| Formula | Symmetry | System | Theory | Remark | Electron band mass [mₑ] | experiment |
|---|---|---|---|---|---|---|
| Pb4SSe2Te | Pm | - | DFT (LDA) | - | 0.34 | - |
| Pb3HfZr2O9 | Cmmm | - | SCAN | doubtful | 0.31 | - |
| HfZrSn2S8 | C2/m | - | DFT-r2SCAN | - | 0.25 | - |
| Bi2Te3 | R-3m | - | optB86b-vdW | doubtful: the gap is so narrow that the bands may be inverted | 0.08 | electron mass = 0.58 m_e (tetradymite, density-of-states) |
| Ruddlesden-Popper Sr2SnO4 | I4/mmm | +2% biaxial strain in the (100) plane | r2SCAN+rVV10 | - | 0.36 | - |
| In2GaP3 | I-4m2 | -2% biaxial strain in the (110) plane | DFT-PBEsol | - | 0.08 | - |
| Sn2GeSi3N8 | Pm | -3.6% [001] uniaxial strain, lateral dimensions fixed | PBE+D3 | - | 0.34 | - |
| Mg2TiGeO6 | R3 | - | DFT-PBEsol | - | 1.29 | - |
| GeSc4Te7 | P-3m1 | biaxially strained by +1.6% in the (0001) plane | DFT-PBE | - | 0.66 | - |
| Hf2SiGeO8 | Pmmm | - | DFT-PBEsol | - | 0.34 | - |
| SnSiO4 | C2221 | - | DFT-PBEsol | - | 0.54 | - |
| CsCu2Br3 | Cmcm | - | PBEsol+D3(BJ) | - | 0.31 | - |
| LaY2ScO6 | P3m1 | - | DFT-PBEsol | - | 1.32 | - |
| PbZrO3 | Pm-3m | cell parameters taken from PbTiO3 | DFT-PBE | - | 0.25 | - |
| HfGeO4 | P-4m2 | - | PBE+U | - | 0.24 | - |
| CsH2PO4 | P2_1/m | biaxially strained by -1.5% in the (001) plane | DFT-PBE | - | 0.48 | - |